* tetragonal In1 Li1 O1 (No. 123), at 5 GPa: LDA minimum optical phonon frequency ω_min at the Γ point (imaginary modes negative) 78.27 1/cm
* CuPt-ordered InP0.5As0.5 (No. 160), -1.5% biaxial strain in the (0001) plane: PBE minimum optical phonon frequency ω_min at the Γ point (imaginary modes negative) 46.90 1/cm
* GeSc2Te4 (I-4m2): PBE minimum optical phonon frequency ω_min at the Γ point (imaginary modes negative) -29.25 1/cm
* orthorhombic Co1 Ru1 (No. 63): PBEsol minimum optical phonon frequency ω_min at the Γ point (imaginary modes negative) 145.4 1/cm
* tetragonal Al2 Bi1 La1 O6 (No. 121): MACE-MPA-0 (machine-learned potential) minimum optical phonon frequency ω_min at the Γ point (imaginary modes negative) -120.4 1/cm
* CoZnCr4O8 (F-43m): PET-OMat-S (machine-learned potential) minimum optical phonon frequency ω_min at the Γ point (imaginary modes negative) 176.9 1/cm
* hcp cadmium, -4.5% biaxial strain in the (0001) plane: PET-OMAD-S (machine-learned potential) minimum optical phonon frequency ω_min at the Γ point (imaginary modes negative) 39.83 1/cm
* hexagonal Al1 Sn1 (No. 194), on the lattice of GaSn: WC minimum optical phonon frequency ω_min at the Γ point (imaginary modes negative) 90.87 1/cm
* orthorhombic Ga1 In2 P3 (No. 44): r2SCAN minimum optical phonon frequency ω_min at the Γ point (imaginary modes negative) 70.96 1/cm
* TaRu3O8 (Cmmm): GFN1-xTB (tight binding) (remark: doubtful: it relaxed to a cell whose proportions differ from the given one's by over 8%) minimum optical phonon frequency ω_min at the Γ point (imaginary modes negative) 64.39 1/cm
* Mg3ZnS4 (Pm-3m), -2.25% biaxial strain in the (001) plane, other dimensions held: PBE (remark: doubtful) minimum optical phonon frequency ω_min at the Γ point (imaginary modes negative) -33.73 1/cm
* Hf2GeSiO8 (Cmmm): MACE-MPA-0 (machine-learned potential) minimum optical phonon frequency ω_min at the Γ point (imaginary modes negative) 54.72 1/cm
* trigonal Cd2 Mg1 S2 Se1 (No. 156), -1.6% biaxial strain in the (11-20) plane: PBEsol minimum optical phonon frequency ω_min at the Γ point (imaginary modes negative) 31.54 1/cm
* monoclinic Ge3 Si7 V1 W4 (No. 8): PET-OMat-S (machine-learned potential) minimum optical phonon frequency ω_min at the Γ point (imaginary modes negative) 96.10 1/cm
* SC16 gallium arsenide: PET-OMAD-S (machine-learned potential) minimum optical phonon frequency ω_min at the Γ point (imaginary modes negative) 67.45 1/cm
* wurtzite indium arsenide, +0.75% shear strain between [1-100] and [11-20]: PET-MAD-S 1.6 (machine-learned potential) minimum optical phonon frequency ω_min at the Γ point (imaginary modes negative) 48.57 1/cm
* rhombohedral ordered Mg0.5Zn0.5O (No. 160), +1.6% biaxial strain in the (0001) plane: PBE minimum optical phonon frequency ω_min at the Γ point (imaginary modes negative) 123.7 1/cm, mean high-frequency relative permittivity 3.885
* trigonal ordered In0.25Al0.75N (No. 156), -3.6% uniaxial strain along [0001]: PBEsol minimum optical phonon frequency ω_min at the Γ point (imaginary modes negative) 94.52 1/cm
* trigonal B1 P2 Sb1 (No. 156): r2SCAN minimum optical phonon frequency ω_min at the Γ point (imaginary modes negative) 77.34 1/cm
* trigonal tellurium (No. 154): PBE+D3(BJ) minimum optical phonon frequency ω_min at the Γ point (imaginary modes negative) 80.99 1/cm
* AgCuAl2 (P2/m), -2.4% biaxial strain in the (001) plane: PBE minimum optical phonon frequency ω_min at the Γ point (imaginary modes negative) 80.19 1/cm
* YGaAlN3 (I4mm): SevenNet-0+D3(BJ) (machine-learned potential) minimum optical phonon frequency ω_min at the Γ point (imaginary modes negative) -195.6 1/cm
* NaFeN (P63mc): PBE minimum optical phonon frequency ω_min at the Γ point (imaginary modes negative) 52.60 1/cm
* cubic Sn1 Zr3 (No. 225), +3% uniaxial strain along [111]: SevenNet-0 (machine-learned potential) minimum optical phonon frequency ω_min at the Γ point (imaginary modes negative) 99.99 1/cm
* rhombohedral Br1 O3 Rb1 (No. 160), on the lattice of CsO3Br: r2SCAN minimum optical phonon frequency ω_min at the Γ point (imaginary modes negative) 56.95 1/cm
* tetragonal calcium titanate (CaTiO3) (No. 99): PBEsol minimum optical phonon frequency ω_min at the Γ point (imaginary modes negative) 134.7 1/cm, mean high-frequency relative permittivity 5.542, directionally averaged long-wavelength refractive index 2.354 [experiment: CaTiO3 (Pnma): electronic permittivity = 6 (from n squared); CaTiO3 (perovskite, Pnma): refractive index = 2.34 (natural mineral)]
* tetragonal Co1 Cu3 Ti2 W2 (No. 107): EAM (force field) (remark: doubtful: it relaxed to a cell whose proportions differ from the given one's by over 8%) minimum optical phonon frequency ω_min at the Γ point (imaginary modes negative) 99.04 1/cm
* tetragonal ordered HgS0.5Se0.5 (No. 115): revPBE minimum optical phonon frequency ω_min at the Γ point (imaginary modes negative) 20.96 1/cm
* MoSTe (R3m): rev-vdW-DF2 minimum optical phonon frequency ω_min at the Γ point (imaginary modes negative) 159.3 1/cm
* monoclinic ordered WTiS3.5Se0.5 (No. 8): GFN1-xTB (tight binding) minimum optical phonon frequency ω_min at the Γ point (imaginary modes negative) 14.63 1/cm
* tetragonal Co4 Cu1 Pd1 (No. 123): MACE-MPA-0 (machine-learned potential) minimum optical phonon frequency ω_min at the Γ point (imaginary modes negative) -115.4 1/cm
* ε-iron monosilicide (No. 198), +1.6% biaxial strain in the (001) plane: r2SCAN minimum optical phonon frequency ω_min at the Γ point (imaginary modes negative) 221.2 1/cm